First-principles data

| compound | space group | system | method | remark | result |
|---|---|---|---|---|---|
| AgCu<sub>6</sub>Ge (silver copper germanide) | P-6m2, #187 | - | GGA-PBEsol | - | density of states within about 0.2 eV of the Fermi level 0.311 states/eV per atom; shear modulus (Hill average) 46.51 GPa; Young's modulus (Hill average) 126.5 GPa; elastic constant C11 220.5 GPa; elastic constant C12 131.3 GPa; elastic constant C13 102.0 GPa |
| Y2TiInN | P4/mmm | on the lattice of Y2HfInN | r²SCAN+SOC | - | density of states within about 0.2 eV of the Fermi level 0.406 states/eV per atom; largest spin moment on one atom 1.203 μB; largest orbital moment on one atom, in size 0.025 μB |
| CaPdAuZn | R3m | - | WC | - | density of states within about 0.2 eV of the Fermi level 0.360 states/eV per atom; mean Fermi velocity 8.022 10⁵ m/s |
| V2CSi | Pmn21 | on the lattice of Mo2CSi | optB88-vdW | - | density of states within about 0.2 eV of the Fermi level 0.596 states/eV per atom |
| tetragonal Cu2ScLa | P4/mmm | using the LaScZn2 cell parameters | GGA-PBEsol | - | density of states within about 0.2 eV of the Fermi level 0.948 states/eV per atom; mean Fermi velocity 3.618 10⁵ m/s; Drude plasma energy (mean over directions) 4.559 eV; Drude plasma energy (in the basal plane) 4.886 eV; Drude plasma energy (along c) 3.820 eV; resistivity times mean free path, ρλ (mean over directions) 10.78 10⁻¹⁶ Ω m² |
| Cu-Ag-In compound CuAg<sub>2</sub>In | I4/mmm, #139 | - | HSE06 hybrid DFT | - | density of states within about 0.2 eV of the Fermi level 0.268 states/eV per atom; mean Fermi velocity 13.56 10⁵ m/s |
| Na<sub>2</sub>TiCrTe<sub>4</sub> (sodium titanium chromium telluride) | P2/m, #10 | - | WC | doubtful | density of states within about 0.2 eV of the Fermi level 0.433 states/eV per atom |
| Y<sub>3</sub>InO (yttrium indium oxide) | Pm-3m, #221 | on the lattice of Y3AlO | SG4 | - | density of states within about 0.2 eV of the Fermi level 0.528 states/eV per atom |